Simulation summary

the reaction NiCp(NO)* → Ni(cyclo[CCHCHCHCH])(NO)* + H* on Al/Ni-terminated NiAl(110) precovered with 12.8 Al per nm², 0.94 nm² cell; rev-vdW-DF2 (remark: the surface itself rearranges; the barrier may be too low, as DFT didn't follow the whole path); C-H bond length in the transition state (breaking bond): 1.65 Å; TS imaginary mode frequency with a frozen slab (absolute value): 947 cm-1; ZPE(TS) − ZPE(reactant state): -0.15 eV
CH3CHCH2* → CH3CHCH* + H* on Al/Cu-terminated θ-CuAl2(101); rev-vdW-DF2; C-H bond length in the transition state (breaking bond): 1.47 Å; TS imaginary mode frequency with a frozen slab (absolute value): 966 cm-1; Bader charge on the adsorbate in the transition state (net): -1.00 e; ZPE(TS) − ZPE(reactant state): -0.13 eV
the reaction Co(CH2CHCH2)(CO)3* → Co(CH2CHCH)(CO)3* + H* on Co/Si-terminated CoSi(100) precovered with 5.1 CH3 per nm², 1.56 nm² cell; rev-vdW-DF2; C-H bond length in the transition state (breaking bond): 1.47 Å; TS imaginary mode frequency with a frozen slab (absolute value): 503 cm-1; Bader charge on the adsorbate in the transition state (net): -0.73 e; ZPE(TS) − ZPE(reactant state): -0.11 eV
Rh(cod)(Cp)* + O* → Rh(cyclo[CCH2CH2CHCHCH2CH2CH])(Cp)* + OH* on Rh(100), cod: 1,5-cyclooctadiene; rev-vdW-DF2; C-H bond length in the transition state (breaking bond): 1.38 Å; length of the forming H-O bond in the transition state: 1.27 Å; TS imaginary mode frequency with a frozen slab (absolute value): 1438 cm-1; Bader charge on the adsorbate in the transition state (net): -0.42 e; ZPE(TS) − ZPE(reactant state): -0.13 eV
cyclo[CCCH2CHCCHCH2CH]* → cyclo[CCCHCH2CHCCHCH]* + H* on Pt(111); rev-vdW-DF2; C-H bond length in the transition state (breaking bond): 1.35 Å; TS imaginary mode frequency with a frozen slab (absolute value): 662 cm-1; Bader charge on the adsorbate in the transition state (net): -0.06 e; ZPE(TS) − ZPE(reactant state): -0.18 eV
reaction Ru(dmbd)* → Ru(CH3C(CH)C(CH2)CH3)* + H* on Al/Ru-terminated RuAl(110), dmbd: 2,3-dimethylbutadiene; rev-vdW-DF2 (remark: the barrier may be too low, as DFT didn't follow the whole path); C-H bond length in the transition state (breaking bond): 1.67 Å; TS imaginary mode frequency with a frozen slab (absolute value): 692 cm-1; Bader charge on the adsorbate in the transition state (net): -0.79 e; ZPE(TS) − ZPE(reactant state): -0.19 eV
reaction C2H5* + O* → CH3CH* + OH* on the Ir(100) surface; rev-vdW-DF2; C-H bond length in the transition state (breaking bond): 1.40 Å; length of the forming H-O bond in the transition state: 1.21 Å; TS imaginary mode frequency with a frozen slab (absolute value): 1378 cm-1; Bader charge on the adsorbate in the transition state (net): -0.69 e; ZPE(TS) − ZPE(reactant state): -0.19 eV
surface reaction Ru(chd)(CO)3* -> Ru(cyclo[CH2CHCHCHCHCH])(CO)3* + H* on the (10-15) surface of Ru precovered with 5.9 CO per nm², 1.69 nm² cell, chd: 1,3-cyclohexadiene; rev-vdW-DF2 (remark: the barrier may be far too high, as the path may not begin at the reactant's lowest pose); C-H bond length in the transition state (breaking bond): 1.64 Å; TS imaginary mode frequency with a frozen slab (absolute value): 593 cm-1; Bader charge on the adsorbate in the transition state (net): -1.07 e; ZPE(TS) − ZPE(reactant state): -0.25 eV
surface reaction CH3CH2CH2CH2_ads → CH3CH2CH2CH_ads + H_ads on tetragonal MoSi2(110) terminated by both Mo and Si atoms; rev-vdW-DF2; C-H bond length in the transition state (breaking bond): 1.75 Å; TS imaginary mode frequency with a frozen slab (absolute value): 760 cm-1; Bader charge on the adsorbate in the transition state (net): -0.98 e; ZPE(TS) − ZPE(reactant state): -0.17 eV
H-transfer step from adsorbed (CH3)3CNH2 to the Co(0001) surface, (CH3)3CNH2* → CH3C(CH2)(CH3)NH2* + H*; rev-vdW-DF2; C-H bond length in the transition state (breaking bond): 1.58 Å; TS imaginary mode frequency with a frozen slab (absolute value): 931 cm-1; Bader charge on the adsorbate in the transition state (net): -0.16 e; ZPE(TS) − ZPE(reactant state): -0.17 eV
the reaction N(CH3)2* → CH3NCH2* + H* on Al-terminated Al3Ti(110) precovered with 11.4 C per nm², 1.4 nm² cell; rev-vdW-DF2 (remark: the barrier may be too high, as the path starts above the reactants' lowest state; the surface itself rearranges; may include a further rebuilding of the surface); C-H bond length in the transition state (breaking bond): 1.83 Å; TS imaginary mode frequency with a frozen slab (absolute value): 241 cm-1; ZPE(TS) − ZPE(reactant state): -0.15 eV
the reaction Ta(CH3)3Cl2* → Ta(CH2)(CH3)2Cl2* + H* on Al-terminated Al3Ta(110) precovered with 7.2 Cl per nm², 1.4 nm² cell; rev-vdW-DF2 (remark: the layer has a lower arrangement that the search missed; the surface itself rearranges; counts from the reactant's rearranged layer; may include a further rebuilding of the surface; a lower path may have been missed); C-H bond length in the transition state (breaking bond): 1.97 Å; TS imaginary mode frequency with a frozen slab (absolute value): 631 cm-1; Bader charge on the adsorbate in the transition state (net): -0.87 e; ZPE(TS) − ZPE(reactant state): -0.22 eV